Simulation summary

| Compound | Case | Method | Remark | ¹¹⁵In quadrupolar coupling constant C_Q [MHz] |
|---|---|---|---|---|
| amorphous form of InGaZnO4 | In atom (bonded to 4 O and 2 H; to 5 O without the defect; 1.81 Å from the defect) at an O vacancy holding two H (charge 0; as two H on metals; the missing O was bonded to 3 In and 1 Zn; nearest metals In at 1.8 Å, Zn at 2.0 Å, In at 2.2 Å, In at 2.6 Å and Ga at 3.5 Å) | LAK on r2SCAN geometries | such values missed their lab check, which had only other elements; a learned potential made the glass; includes a lasting rearrangement of the glass | 230 |